Simulation summary

transition-state theory on optB88-vdW//r2SCAN+rVV10 gives the reaction Ru(tmm)(CO)3 → Ru(tmm)(CO)2* + CO (Ru(tmm)(CO)3 = tricarbonyl(trimethylenemethane)ruthenium) at a full inhibitor layer of acetic acid (bound by AcOH + OH* → C2H3O2* + H2O; 3.4 per nm²), less one molecule per cell, on amorphous WO3 with 4.1 OH per nm² (a model of tungsten's native oxide) (1.46 nm² cell, gas at 10 Pa) (remark: not checked against measurements; from a constrained structure, not a true saddle; one patch of a glass that a learned potential made; the separated products may be too high; with estimated vibrations) a base-10 logarithm of the per-site net rate in s⁻¹ at 150 °C, assuming no competing reactions of -11.0, a base-10 logarithm of the per-site net rate in s⁻¹ at 250 °C, assuming no competing reactions of -9.0 and a base-10 logarithm of the per-site net rate in s⁻¹ at 350 °C, assuming no competing reactions of -7.6.
scalar-relativistic r2SCAN predicts that the Li–Re pair (neutral atoms, isolated) (lowest electronic state found, positive if the Re end is positive) has a dipole moment at R = 0.125 Å of 0.07 D, a dipole moment at R = 0.15 Å of 0.09 D, a dipole moment at R = 0.2 Å of 0.16 D, a dipole moment at R = 0.25 Å of 0.22 D, a dipole moment at R = 0.3 Å of 0.66 D and a dipole moment at R = 0.35 Å of 0.85 D.
HSE06 on r2SCAN geometries predicts that an In atom (bonded to 6 O at 2.12 to 2.34 Å) (the higher in coupling of 2 such) in non-crystalline In–Ga–Zn oxide with [In]:[Ga]:[Zn] = 2:2:1 (defect-free, quenched sample 7) (remark: such values missed their lab check, which had only other elements; a learned potential made the glass) has a ¹¹⁵In NQCC (C_Q) of 172 MHz.
scalar-relativistic LDA predicts that the Ni–I pair (neutral atoms, isolated) (lowest electronic state found, relative to the separate atoms) (remark: not checked against measurements) has a pair interaction energy at an interatomic distance of 0.7 Å of 681.6 eV, a pair interaction energy at an interatomic distance of 0.8 Å of 415.3 eV, a pair interaction energy at an interatomic distance of 0.9 Å of 252.4 eV, a pair interaction energy at an interatomic distance of 1 Å of 152.0 eV, a pair interaction energy at an interatomic distance of 1.1 Å of 92.58 eV and a pair interaction energy at an interatomic distance of 1.2 Å of 57.23 eV.
ωB97M-V/SMD//B3LYP-D4 with no outer waters gives aqueous complex formation ([Cu(C₃H₄N₂)(H₂O)₄]^2+ + C₃H₄N₂ = [Cu(C₃H₄N₂)₂(H₂O)₄]^2+) (ligand, in any protonation state: imidazole) (remark: this method missed its lab check; the method's mean absolute error on like measurements is 8.1 log units) a log₁₀ K_bind (25 °C) of 5.6 and a standard Gibbs free energy change for the reaction at 25 °C of -32.0 kJ mol⁻¹.
rev-vdW-DF2 gives the transition state for diffusion of N into the stepped Mo(321) surface (1.8 N atoms/nm², between its most stable site up to 2.15 Å deep and that 2.15 to 4.3 Å deep) a frequency ν of the softer of the two N vibrations perpendicular to the diffusion path, host held fixed of 630 cm⁻¹ and a N vib. freq. (fixed host, higher of 2 modes ⊥ to path) of 664 cm⁻¹.
r2SCAN+rVV10 gives a surface Ru atom (bonded to 9 Ru, and to Si of the adsorbate; level with the adsorbate-free surface's top heavy atom) beside reacted SiMe3Cl (split into C3H9Si (on Ru) and Cl (on Ru)) on pristine ruthenium (0001) substrate (coverage 0.99 per nm²) (remark: other products may be lower) a minimum bond distance r_min(Ru–Ru) of 2.59 Å, a Ru-Ru bond length (max) of 2.75 Å and a surface–adsorbate Ru–Si bond length of 2.46 Å.
PBE0-D3(BJ) gives the gas-phase reaction ZrCl3(OMe) → ZrCl3 + OMe a length of the Zr-O bond to the dissociating ligand before dissociation of 1.863 Å, a total Wiberg-Mayer bond order to the leaving ligand of 1.17, a relaxed force constant of the dissociating bond of 469 N/m, a Bader fragment charge of the leaving ligand before dissociation of -0.55 e and a D_e (frozen fragment geometries) of 507 kJ mol⁻¹.
HISS predicts that the Ga self-interstitial (Gaᵢ) in IGZO (No. 10) (with its cations ordered, net spin 0 μB at charge +3 and 1 μB at charge +2, in a metastable form at charge +3) (remark: the same atoms are lower as another defect; one charge is never the lowest (negative U); such values missed their lab check) has a vertical photoionisation energy for electron release from charge state +2 of 1.99 eV and a vertical photoluminescence energy for hole capture at charge +2 of 2.05 eV.
PBEsol predicts that the (3 -1 1) face of titanium nitride (No. 225) (unreconstructed, vicinal to (100), lowest-energy edge termination in PBEsol at midway chemical potentials, whose least coordinated atom is N with 3 neighbours, with 0.5 more N atoms per period than the crystal and its terraces would have) (remark: not checked against measurements) has a workfunction of 4.52 eV.
PBEsol predicts that a 3-atom Pt cluster on bare cubic TaN(100), distorted (lowest heaped or upright form) (remark: a soft, vacancy-free slab, unlike the real crystal) has a r_min(Pt-Pt) within the cluster of 2.47 Å, a nearest-neighbour distance to surface N of 2.01 Å, a q_B(cluster) of -1.08 e, a total Hirshfeld spin moment of the cluster of 0.0 μ_B and an adhesion energy of the cluster to the support, without cluster relaxation energy (positive = attractive) of 8.28 eV.
r2SCAN predicts that V_O with added Cl near the a-Al₂O₃/a-InGaZnO₄ interface (0.7 Å into the amorphous InGaZnO4 from interface 2) (remark: one site in one model; a lower structure may be missing; not checked against measurements) has an energy of reaction for passivation, atoms referenced to Cl₂ molecules, Fermi energy at midgap of a-InGaZnO₄ (negative = exothermic) of -1.35 eV and an energy change on passivation from HCl, evolving 1/2 H₂, with the Fermi level at midgap of amorphous InGaZnO₄ (exothermic < 0) of -0.38 eV.